{"formula": "A15 Zr3Sn", "xc": "DFT-r2SCAN", "electronic density of states near the Fermi level (within about 0.2 eV) [states/eV per atom]": 1.327}
{"formula": "ZrMo", "sg": "Pm-3m", "case": "keeping the TiMo lattice", "xc": "optB88-vdW", "electronic density of states near the Fermi level (within about 0.2 eV) [states/eV per atom]": 1.263, "mean magnitude of the group velocity on the Fermi surface [10⁵ m/s]": 5.481, "intraband plasma frequency ω_p (isotropic average) [eV]": 9.580, "orientation-averaged ρλ product [10⁻¹⁶ Ω m²]": 3.879}
{"formula": "B2 AgCd", "case": "at 6 GPa", "xc": "WC", "electronic density of states near the Fermi level (within about 0.2 eV) [states/eV per atom]": 0.240, "mean magnitude of the group velocity on the Fermi surface [10⁵ m/s]": 14.80}
{"formula": "hexagonal close-packed Na", "xc": "r²SCAN+D3(BJ)", "electronic density of states near the Fermi level (within about 0.2 eV) [states/eV per atom]": 0.446, "mean magnitude of the group velocity on the Fermi surface [10⁵ m/s]": 10.99}